Relaxed structures from a DFT study of RuCp2 adsorbed on bare Rh(111)

They can include metastable forms and reference structures, such as a clean host or a free molecule. Learned potentials proposed many of the starting structures, and made any amorphous part.

A slab (C10H10Rh64Ru), relaxed in r2SCAN+rVV10 with the first 32 atoms held:
85
Lattice="10.7142 0 0 -5.3571 9.2788 0 0 0 27" pbc="T T F"
Rh 0 1.546 5
Rh 2.679 1.546 5
Rh 5.357 1.546 5
Rh 8.036 1.546 5
Rh -1.339 3.866 5
Rh 1.339 3.866 5
Rh 4.018 3.866 5
Rh 6.696 3.866 5
Rh -2.679 6.186 5
Rh 0 6.186 5
Rh 2.679 6.186 5
Rh 5.357 6.186 5
Rh -4.018 8.506 5
Rh -1.339 8.506 5
Rh 1.339 8.506 5
Rh 4.018 8.506 5
Rh 1.339 0.773 7.187
Rh 4.018 0.773 7.187
Rh 6.696 0.773 7.187
Rh 9.375 0.773 7.187
Rh 0 3.093 7.187
Rh 2.679 3.093 7.187
Rh 5.357 3.093 7.187
Rh 8.036 3.093 7.187
Rh -1.339 5.413 7.187
Rh 1.339 5.413 7.187
Rh 4.018 5.413 7.187
Rh 6.696 5.413 7.187
Rh -2.679 7.732 7.187
Rh 0 7.732 7.187
Rh 2.679 7.732 7.187
Rh 5.357 7.732 7.187
Rh 5.332 0.005 9.347
Rh 1.333 2.307 9.328
Rh 9.372 2.32 9.334
Rh -0.009 4.642 9.327
Rh 2.677 4.643 9.325
Rh -2.684 4.651 9.341
Rh 5.355 4.654 9.336
Rh 1.33 6.962 9.331
Rh 4.03 6.963 9.336
Rh 2.679 9.278 9.337
Rh 4.002 2.309 9.35
Rh 6.68 2.334 9.355
Rh -1.377 6.945 9.353
Rh -4.01 6.971 9.369
Rh -5.337 9.263 9.36
Rh -2.687 9.261 9.35
Rh 8.029 1.55 11.485
Rh -0.03 1.578 11.49
Rh 2.638 1.607 11.507
Rh 5.333 1.55 11.54
Rh -1.329 3.861 11.483
Rh 1.334 3.874 11.481
Rh 3.993 3.892 11.477
Rh 6.698 3.854 11.476
Rh 0.016 6.17 11.489
Rh 2.663 6.188 11.479
Rh 5.334 6.217 11.517
Rh -1.246 8.44 11.503
Rh 1.358 8.503 11.485
Rh 3.993 8.536 11.483
Rh -2.655 6.175 11.697
Rh -4.031 8.569 11.753
Ru 3.327 0.287 13.523
C 5.749 6.426 13.527
H 5.727 2.253 13.59
C 6.986 5.632 13.57
C 6.163 7.84 13.691
H 6.992 4.565 13.794
C -2.614 6.496 13.819
H 4.849 6.061 14.023
H 5.453 8.528 14.144
C 4.994 1.686 14.171
H -1.674 6.139 14.224
C -3.148 7.847 14.195
H 3.276 3.115 14.37
C 3.728 2.173 14.643
H 0.723 9.055 14.589
C 5.221 0.406 14.766
H -3.139 7.975 15.284
C 4.138 0.141 15.633
C 3.209 1.223 15.567
H 2.28 1.308 16.11
H -1.333 8.521 16.218

A slab (C10H10Rh64Ru), relaxed in r2SCAN+rVV10 with the first 32 atoms held:
85
Lattice="10.7142 0 0 -5.3571 9.2788 0 0 0 27" pbc="T T F"
Rh 0 1.546 5
Rh 2.679 1.546 5
Rh 5.357 1.546 5
Rh 8.036 1.546 5
Rh -1.339 3.866 5
Rh 1.339 3.866 5
Rh 4.018 3.866 5
Rh 6.696 3.866 5
Rh -2.679 6.186 5
Rh 0 6.186 5
Rh 2.679 6.186 5
Rh 5.357 6.186 5
Rh -4.018 8.506 5
Rh -1.339 8.506 5
Rh 1.339 8.506 5
Rh 4.018 8.506 5
Rh 1.339 0.773 7.187
Rh 4.018 0.773 7.187
Rh 6.696 0.773 7.187
Rh 9.375 0.773 7.187
Rh 0 3.093 7.187
Rh 2.679 3.093 7.187
Rh 5.357 3.093 7.187
Rh 8.036 3.093 7.187
Rh -1.339 5.413 7.187
Rh 1.339 5.413 7.187
Rh 4.018 5.413 7.187
Rh 6.696 5.413 7.187
Rh -2.679 7.732 7.187
Rh 0 7.732 7.187
Rh 2.679 7.732 7.187
Rh 5.357 7.732 7.187
Rh 5.361 0 9.336
Rh 8.028 0.004 9.34
Rh 10.7 0.004 9.335
Rh 1.325 2.329 9.337
Rh 4.018 2.322 9.333
Rh 6.698 2.319 9.336
Rh -2.669 4.649 9.35
Rh 5.359 4.645 9.329
Rh 2.667 4.653 9.332
Rh 4.004 6.971 9.335
Rh -2.677 9.275 9.331
Rh 9.37 2.322 9.353
Rh -0.016 4.653 9.352
Rh -1.343 6.949 9.357
Rh -4.003 6.951 9.355
Rh 1.327 6.959 9.376
Rh 0 1.548 11.5
Rh 2.667 1.559 11.485
Rh 5.329 1.571 11.496
Rh 8.016 1.675 11.516
Rh 1.368 3.852 11.486
Rh 4.004 3.877 11.488
Rh 6.648 3.871 11.483
Rh 2.688 6.188 11.502
Rh 5.335 6.173 11.488
Rh 4.131 8.444 11.509
Rh -4.015 8.535 11.485
Rh 1.256 8.487 11.52
Rh -1.357 8.555 11.481
Rh -1.332 3.866 11.557
Rh -2.718 6.205 11.671
Rh 0.014 6.2 11.677
Ru 8.094 0.029 13.297
C -1.352 4.414 13.592
C -2.537 5.286 13.654
C -0.186 5.31 13.666
C -2.114 6.651 13.693
C -0.641 6.665 13.693
H 7.21 4.936 13.998
H 0.782 4.976 14.024
H -1.343 3.459 14.11
H -2.701 7.47 14.092
H -0.067 7.502 14.068
H -0.586 1.286 15.021
H 4.646 7.88 15.021
C 9.227 0.697 15.108
C 3.807 8.551 15.103
C 7.894 1.197 15.189
H 7.599 2.235 15.193
H 2.062 7.158 15.212
C 2.436 8.171 15.203
H 5.932 0.138 15.312
C 7.008 0.081 15.252

A slab (C10H10Rh64Ru), relaxed in rev-vdW-DF2 with the first 32 atoms held:
85
Lattice="10.7806 0 0 -5.3903 9.3363 0 0 0 27.1674" pbc="T T F"
Rh 0 1.556 5.031
Rh 2.696 1.556 5.031
Rh 5.39 1.556 5.031
Rh 8.086 1.556 5.031
Rh -1.347 3.89 5.031
Rh 1.347 3.89 5.031
Rh 4.043 3.89 5.031
Rh 6.737 3.89 5.031
Rh -2.696 6.224 5.031
Rh 0 6.224 5.031
Rh 2.696 6.224 5.031
Rh 5.39 6.224 5.031
Rh -4.043 8.559 5.031
Rh -1.347 8.559 5.031
Rh 1.347 8.559 5.031
Rh 4.043 8.559 5.031
Rh 1.347 0.778 7.232
Rh 4.043 0.778 7.232
Rh 6.737 0.778 7.232
Rh 9.433 0.778 7.232
Rh 0 3.112 7.232
Rh 2.696 3.112 7.232
Rh 5.39 3.112 7.232
Rh 8.086 3.112 7.232
Rh -1.347 5.447 7.232
Rh 1.347 5.447 7.232
Rh 4.043 5.447 7.232
Rh 6.738 5.447 7.232
Rh -2.696 7.78 7.232
Rh 0 7.78 7.232
Rh 2.696 7.78 7.232
Rh 5.39 7.78 7.232
Rh 5.365 0.005 9.407
Rh 8.085 0 9.396
Rh 1.339 2.323 9.388
Rh 4.025 2.325 9.409
Rh 6.721 2.346 9.412
Rh 9.429 2.334 9.394
Rh -2.701 4.681 9.402
Rh -0.01 4.671 9.387
Rh 2.691 4.673 9.385
Rh 5.388 4.684 9.397
Rh -4.035 7.015 9.432
Rh -1.384 6.989 9.413
Rh 1.337 7.006 9.391
Rh 4.053 7.007 9.397
Rh -5.371 9.322 9.421
Rh -2.704 9.32 9.411
Rh 4.02 3.916 11.547
Rh 6.737 3.876 11.546
Rh -0.03 1.587 11.564
Rh 2.655 1.62 11.578
Rh 5.363 1.558 11.603
Rh 8.077 1.56 11.558
Rh -1.339 3.885 11.555
Rh 1.341 3.899 11.554
Rh 0.016 6.21 11.561
Rh 2.681 6.228 11.553
Rh 5.369 6.257 11.588
Rh -1.258 8.495 11.579
Rh 1.365 8.557 11.559
Rh 4.018 8.588 11.555
Rh -2.673 6.213 11.763
Rh -4.054 8.623 11.822
Ru 3.349 0.297 13.608
C 5.804 6.469 13.61
H 5.703 2.324 13.716
C 7.046 5.675 13.654
C 6.216 7.887 13.774
H 7.054 4.603 13.888
C -2.619 6.546 13.897
H 4.898 6.101 14.112
H 5.499 8.578 14.231
C 4.979 1.739 14.299
H -1.67 6.189 14.305
C -3.158 7.898 14.274
H 3.218 3.135 14.481
H 0.719 9.178 14.718
C 3.691 2.194 14.755
C 5.227 0.455 14.886
H -3.148 8.025 15.371
C 4.13 0.154 15.734
C 3.175 1.221 15.663
H 2.23 1.281 16.196
H -1.36 8.58 16.319

A slab (C10H10Rh64Ru), relaxed in vdW-DF2 with the first 32 atoms held:
85
Lattice="11.1738 0 0 -5.5869 9.6768 0 0 0 28.1583" pbc="T T F"
Rh 0 1.612 5.215
Rh 2.794 1.612 5.215
Rh 5.587 1.612 5.215
Rh 8.381 1.612 5.215
Rh -1.396 4.032 5.215
Rh 1.396 4.032 5.215
Rh 4.19 4.032 5.215
Rh 6.983 4.032 5.215
Rh -2.794 6.451 5.215
Rh 0 6.451 5.215
Rh 2.794 6.451 5.215
Rh 5.587 6.451 5.215
Rh -4.19 8.871 5.215
Rh -1.396 8.871 5.215
Rh 1.396 8.871 5.215
Rh 4.19 8.871 5.215
Rh 1.396 0.806 7.495
Rh 4.19 0.806 7.495
Rh 6.983 0.806 7.495
Rh 9.777 0.806 7.495
Rh 0 3.226 7.495
Rh 2.794 3.226 7.495
Rh 5.587 3.226 7.495
Rh 8.381 3.226 7.495
Rh -1.396 5.645 7.495
Rh 1.396 5.645 7.495
Rh 4.19 5.645 7.495
Rh 6.983 5.645 7.495
Rh -2.794 8.064 7.495
Rh 0 8.064 7.495
Rh 2.794 8.064 7.495
Rh 5.587 8.064 7.495
Rh -1.397 2.42 9.731
Rh 1.391 2.404 9.73
Rh 4.167 2.406 9.745
Rh 6.967 2.431 9.736
Rh -0.009 4.844 9.726
Rh 2.791 4.843 9.721
Rh -2.797 4.86 9.743
Rh 5.587 4.861 9.736
Rh 1.385 7.261 9.729
Rh 4.209 7.26 9.737
Rh -0.035 9.671 9.744
Rh 2.794 9.674 9.73
Rh -1.442 7.246 9.769
Rh -4.182 7.271 9.776
Rh -5.563 9.66 9.759
Rh -2.807 9.655 9.761
Rh 6.987 4.001 11.938
Rh -0.03 1.647 11.982
Rh 5.579 1.619 11.979
Rh 8.369 1.618 11.972
Rh 2.764 1.68 12.021
Rh -1.387 4.026 11.974
Rh 1.396 4.043 11.975
Rh 4.173 4.063 11.959
Rh 0.023 6.438 11.982
Rh 2.784 6.453 11.972
Rh 5.578 6.496 12.038
Rh -1.287 8.816 12.049
Rh 1.421 8.871 11.977
Rh 4.16 8.906 11.964
Rh -2.755 6.438 12.227
Rh -4.216 8.96 12.294
Ru 3.452 0.324 14.114
C 6.084 6.761 14.131
C 7.317 5.961 14.239
C -4.68 8.177 14.32
H 5.56 2.624 14.418
H 7.317 4.892 14.415
C -2.744 6.813 14.479
H 5.157 6.401 14.576
C -3.263 8.19 14.803
H 5.784 8.867 14.764
H -1.795 6.46 14.862
C 4.935 1.974 15.012
H 3.041 3.155 15.229
H 6.267 0.21 15.383
C 3.606 2.269 15.467
C 5.324 0.705 15.552
H -3.213 8.373 15.878
C 3.185 1.198 16.306
C 4.251 0.235 16.354
H 2.236 1.126 16.814
H -1.345 8.98 16.896

A slab (C10H10Rh64Ru), relaxed in rev-vdW-DF2 with the first 32 atoms held:
85
Lattice="10.7806 0 0 -5.3903 9.3363 0 0 0 27.1674" pbc="T T F"
Rh 0 1.556 5.031
Rh 2.696 1.556 5.031
Rh 5.39 1.556 5.031
Rh 8.086 1.556 5.031
Rh -1.347 3.89 5.031
Rh 1.347 3.89 5.031
Rh 4.043 3.89 5.031
Rh 6.737 3.89 5.031
Rh -2.696 6.224 5.031
Rh 0 6.224 5.031
Rh 2.696 6.224 5.031
Rh 5.39 6.224 5.031
Rh -4.043 8.559 5.031
Rh -1.347 8.559 5.031
Rh 1.347 8.559 5.031
Rh 4.043 8.559 5.031
Rh 1.347 0.778 7.232
Rh 4.043 0.778 7.232
Rh 6.737 0.778 7.232
Rh 9.433 0.778 7.232
Rh 0 3.112 7.232
Rh 2.696 3.112 7.232
Rh 5.39 3.112 7.232
Rh 8.086 3.112 7.232
Rh -1.347 5.447 7.232
Rh 1.347 5.447 7.232
Rh 4.043 5.447 7.232
Rh 6.738 5.447 7.232
Rh -2.696 7.78 7.232
Rh 0 7.78 7.232
Rh 2.696 7.78 7.232
Rh 5.39 7.78 7.232
Rh 5.393 0.001 9.396
Rh 8.078 0.005 9.401
Rh 10.766 0.004 9.395
Rh 1.333 2.343 9.396
Rh 4.042 2.337 9.393
Rh 6.738 2.334 9.396
Rh 9.428 2.337 9.413
Rh -2.687 4.678 9.411
Rh -0.016 4.682 9.412
Rh 2.683 4.682 9.391
Rh 5.391 4.674 9.388
Rh -4.029 6.994 9.415
Rh -1.353 6.993 9.418
Rh 1.334 7.002 9.435
Rh 4.028 7.014 9.396
Rh -2.695 9.334 9.39
Rh 0.001 1.558 11.572
Rh 2.684 1.569 11.558
Rh 5.363 1.58 11.568
Rh 8.066 1.68 11.589
Rh -1.34 3.892 11.624
Rh 1.376 3.877 11.556
Rh 4.029 3.9 11.561
Rh 6.69 3.894 11.553
Rh 2.705 6.225 11.573
Rh 5.369 6.213 11.561
Rh 1.267 8.542 11.591
Rh 4.153 8.499 11.585
Rh -4.042 8.587 11.556
Rh -1.365 8.608 11.551
Rh -2.734 6.243 11.736
Rh 0.012 6.24 11.743
Ru 8.14 0.027 13.385
C -1.353 4.448 13.67
C -2.548 5.313 13.731
C -0.189 5.352 13.744
C -2.132 6.687 13.77
C -0.655 6.71 13.769
H 0.785 5.023 14.112
H 7.263 4.955 14.083
H -1.337 3.488 14.195
H -2.727 7.505 14.177
H -0.086 7.556 14.151
H -0.591 1.268 15.131
H 4.629 7.907 15.146
C 9.272 0.69 15.212
C 3.794 8.598 15.215
C 7.034 0.11 15.34
C 7.942 1.214 15.277
H 7.663 2.264 15.274
H 2.019 7.226 15.321
C 2.412 8.24 15.305
H 5.95 0.185 15.39

A slab (C10H10Rh64Ru), relaxed in vdW-DF2 with the first 32 atoms held:
85
Lattice="11.1738 0 0 -5.5869 9.6768 0 0 0 28.1583" pbc="T T F"
Rh 0 1.612 5.215
Rh 2.794 1.612 5.215
Rh 5.587 1.612 5.215
Rh 8.381 1.612 5.215
Rh -1.396 4.032 5.215
Rh 1.396 4.032 5.215
Rh 4.19 4.032 5.215
Rh 6.983 4.032 5.215
Rh -2.794 6.451 5.215
Rh 0 6.451 5.215
Rh 2.794 6.451 5.215
Rh 5.587 6.451 5.215
Rh -4.19 8.871 5.215
Rh -1.396 8.871 5.215
Rh 1.396 8.871 5.215
Rh 4.19 8.871 5.215
Rh 1.396 0.806 7.495
Rh 4.19 0.806 7.495
Rh 6.983 0.806 7.495
Rh 9.777 0.806 7.495
Rh 0 3.226 7.495
Rh 2.794 3.226 7.495
Rh 5.587 3.226 7.495
Rh 8.381 3.226 7.495
Rh -1.396 5.645 7.495
Rh 1.396 5.645 7.495
Rh 4.19 5.645 7.495
Rh 6.983 5.645 7.495
Rh -2.794 8.064 7.495
Rh 0 8.064 7.495
Rh 2.794 8.064 7.495
Rh 5.587 8.064 7.495
Rh 8.373 0.004 9.746
Rh 11.156 0.003 9.734
Rh 1.379 2.428 9.727
Rh 4.19 2.421 9.726
Rh 6.988 2.416 9.732
Rh 5.59 4.846 9.721
Rh 2.78 4.854 9.724
Rh 4.175 7.272 9.736
Rh -2.794 9.671 9.722
Rh 0.007 9.675 9.732
Rh 9.77 2.426 9.759
Rh -2.782 4.849 9.756
Rh -0.02 4.855 9.758
Rh -4.168 7.245 9.766
Rh -1.401 7.246 9.763
Rh 1.376 7.256 9.786
Rh 0.011 1.619 11.984
Rh 2.78 1.625 11.973
Rh 5.551 1.642 11.983
Rh 8.362 1.76 12.017
Rh 1.438 4.01 11.963
Rh 4.175 4.043 11.976
Rh 6.919 4.03 11.962
Rh 2.802 6.444 11.989
Rh 5.567 6.429 11.984
Rh 1.293 8.84 12.02
Rh 4.325 8.796 12.019
Rh -4.179 8.902 11.977
Rh -1.419 8.939 11.957
Rh -1.383 4.033 12.08
Rh -2.834 6.47 12.193
Rh 0.012 6.465 12.203
Ru 8.426 0.025 13.809
C -1.392 4.609 14.221
C -2.588 5.466 14.308
C -0.236 5.519 14.318
C -2.183 6.833 14.351
C -0.708 6.864 14.355
H 7.61 5.1 14.591
H 0.749 5.195 14.622
H -1.37 3.631 14.689
H -2.79 7.652 14.708
H -0.141 7.716 14.696
H 10.464 1.226 15.725
H 4.656 8.216 15.742
C 9.542 0.668 15.774
C 8.221 1.219 15.817
H 7.967 2.267 15.818
C 2.448 8.586 15.841
C 3.84 8.918 15.781
C 7.289 0.132 15.861
H 6.215 0.225 15.898
H 2.038 7.589 15.861
